Computed values

When interstitial O near the interface of Al2O3 on GaN(0001) (0.0 Å into the GaN from interface 2, the N face, (000-1), of GaN against Al2O3, bonded to 3 Ga at charge +2, bonded to 3 Al at charge -2, Fermi level at the VBM of GaN, against O2 molecules) is calculated with DFT (r2SCAN) (remark: one site in one model; its depth differs with its charge; not checked against measurements), the ΔH$_{f}$ (q = -2) is 2.66 eV.

We ran hybrid DFT (HSE06) on $\mathrm{Si_{Zr}}$–$\mathrm{C_{O}}$ in monoclinic ZrO$_{2}$ (P2$_{1}$/c) (charge +1, spin 1/2, on the O site with 4 Zr at a mean 2.21 Å, about C1 symmetry, nucleus: O with 3 Zr at 2.07 to 2.14 Å, 2.74 Å from the atom with the most spin) (remark: this charge is never the stable one) and found that its p contribution to the site's PAW-sphere spin magnetisation is 0.015 electrons.

We ran a collision-limit estimate on ωB97M-V//PBE0-D3(BJ) on the gas-phase reaction TiCl3(NMe2) → TiCl3 + NMe2 (remark: not checked against measurements; unsure, as CCSD(T) disagrees) and found that its log10 of an upper bound on the high-pressure rate constant in s⁻¹ at 400 °C is -2.4.

When a $\mathrm{Ba_{C}}$ center in 4H-SiC (4H polytype, hexagonal carbon site, q = +2, 2 unpaired spins, without phonon-carrier scattering, defect density 1e20 cm⁻³, orientation-averaged) is calculated with HSE06 (partly with r2SCAN force constants) + T-matrix and Boltzmann transport (remark: the same calculation in r2SCAN missed its lab check on dopants that give free carriers; leaves out scattering by the defect's spin or reorientation; from a small supercell, whose images affect the defect strongly), the κ$_{lat}$ at 300 K with the defects modeled as pure mass disorder is 154 W/mK.

We ran HSE06//r2SCAN+rVV10 on GaN(0001) with 3 F per 4 outermost Ga atoms, after adsorbing 7.6 HF per nm² (1.05 nm² surface cell) (remark: a rebuilt layer, which a real surface needn't reach; the polar slab has an unscreened field) and found that its change in the vacuum level from the unmodified surface, with potentials aligned deep in the slab is -0.28 eV.

When zinc-blende-type AlN alloyed with B and La at cation fractions of 8.33% and 8.33%, respectively (fully relaxed, single Al$_{40}$B$_{4}$La$_{4}$N$_{48}$ SQS) is calculated with HSE06 on r2SCAN+rVV10 geometries (remark: not checked against measurements), the E$_{VBM}$ − E$_{VBM}$(wurtzite), aligned at the anions is -0.44 eV and the ΔE$_{c}$ relative to wurtzite (anion-aligned) is -0.62 eV.

We ran harmonic transition-state theory on optB88-vdW//rev-vdW-DF2 on the reaction HI* → H* + I* on Ir(111) precovered with 2.9 CH2CHCH2 per nm² (1.03 nm² cell) (remark: the same calculation in rev-vdW-DF2 missed its lab check on clean surfaces' barriers; no saddle, as the path falls straight to the products) and found that its log10 of the reverse rate constant in s⁻¹ at 300 °C, per site at unit coverages is 0.5.

We ran r2SCAN+rVV10 on one adsorbed F atom on the bare (110) surface of GaAs and found that its shortest adatom–Ga bond length at the saddle point of the hop with the lowest activation energy is 2.07 Å, its saddle-point height over the outermost atom of the clean surface, lowest-energy hopping path is 0.37 Å, its q$_{Bader}$(TS), lowest-barrier hop is -0.79 e and its absolute Hirshfeld spin moment of the adatom at the saddle point of the easiest hop is 0.00 μ_B.

When the reaction Cu(hfac)(vtms)(g) + 7/6 [AlH(CH3)2]3(g) → CuAl2(s) + Al(hfac)(CH3)2(g) + 1/2 Al(CH3)3(g) + vtms(g) + 7/2 CH4(g) (hfac: hexafluoroacetylacetonate, vtms: vinyltrimethylsilane, SiC5H12) is calculated with r2SCAN+rVV10//rev-vdW-DF2 (remark: this method missed its lab check, putting depositions too far uphill), the reaction energy (electronic) is -3.43 eV, the ΔG$_{rxn}$ (200 °C, each gas at 1 bar) is -5.54 eV, the ΔG$_{rxn}$ (300 °C, each gas at 1 bar) is -6.00 eV and the ΔG$_{rxn}$ (400 °C, each gas at 1 bar) is -6.44 eV.

When Ru(10$\bar{1}$1) with subsurface interstitial N (N: 1.5 at./nm², strongest-binding site ≤ 2.15 Å deep) is calculated with rev-vdW-DF2, the N height above the topmost atoms of the clean surface is -0.79 Å, the closest nitrogen–ruthenium contact distance is 1.86 Å and the Bader charge of the nitrogen atom is -0.92 e.

When vanadium substituting for Sc in cubic Sc$_{2}$O$_{3}$ (24d site, 6-fold O coordination, mean distance 2.12 Å) is calculated with DD-RSH-CAM (remark: this method missed its lab check on levels), the zero-phonon line for electron capture in charge state +1 is 4.44 eV, the lattice relaxation energy for electron capture by the +1 charge state is 1.43 eV, the average phonon energy for electron capture in charge state +1 is 81 meV, the S (Huang–Rhys, lower bound) for e⁻ capture at q = +1 is 17.6, the classical ΔE$_{b}$ for nonradiative electron capture at charge +1 is 1.59 eV and the emission peak energy for radiative electron capture in charge state +1 is 3.01 eV.

We ran HSE06 (partly with r2SCAN force constants) + T-matrix and Boltzmann transport on Co on Zn's site in ZnInGaO4 (R3m) (ordered model, neutral, 3 unpaired electrons, 1e20 defects/cm³) (remark: the same calculation in r2SCAN missed its lab check; leaves out scattering by the defect's spin or reorientation; the real, disordered material conducts heat much less well) and found that its average defect scattering rate of 0.5 THz phonons from mass contrast alone is 4.9e-05 ns⁻¹, its average defect scattering rate of 1 THz phonons from mass contrast alone is 0.00084 ns⁻¹, its average defect scattering rate of 1.5 THz phonons from mass contrast alone is 0.0050 ns⁻¹, its average defect scattering rate of 2 THz phonons from mass contrast alone is 0.019 ns⁻¹, its average defect scattering rate of 3 THz phonons from mass contrast alone is 0.22 ns⁻¹ and its average defect scattering rate of 4 THz phonons from mass contrast alone is 1.2 ns⁻¹.

We ran DFT (PBEsol) on wurtzite ZnO with Ga on 4.17% of the cation sites and compensating vacancies on 2.08% of the cation sites (stress-free, one quasi-random Zn45Ga2O48 cell, uniform polarization reversal through the layered hexagonal structure) (remark: not checked against measurements) and found that its ferroelectric switching barrier is 105.9 meV per formula unit and its energy of the switched state relative to the initial state, with the dopant sites unchanged is 0.5 meV per formula unit.

We ran TASK on r2SCAN+rVV10 geometries on a shorted capacitor of polar (Pca21) ZrO2 (001) between W(110) electrodes (8 cation planes thick, bcc W strained to fit the film, abrupt single-domain model, polarization counted from cubic fluorite, with 1/2 O removed for each outermost cation at its top interface, at the bottom electrode) (remark: the same calculation in r2SCAN+rVV10 missed its lab check; includes any change in the interface's bonding) and found that its change in electron barrier height on polarisation reversal (pointing away from the electrode minus towards it) is -0.41 eV.

When one Li atom on free-standing monolayer 1H-WSe2 with two neighbouring Se vacancies in the upper face (where it lands from above) is calculated with r2SCAN+rVV10, the nearest-neighbor Li–Se distance is 2.84 Å.

When O_i near the a-HfO$_{2}$/a-Al$_{2}$O$_{3}$ interface (0.3 Å into the amorphous Al2O3 from interface 2, bonded to 2 Al + 1 Hf at charge 0, bonded to 2 Al + 1 Hf at charge -2, Fermi level at the VBM of amorphous HfO2, against O2 molecules) is calculated with HISS (remark: one site in one model; includes a wider rearrangement of the stack; the defect moves or rebonds away from this site; not converged with the cell's size; not checked against measurements), the ΔH$_{f}$ (q = -2) is 5.21 eV.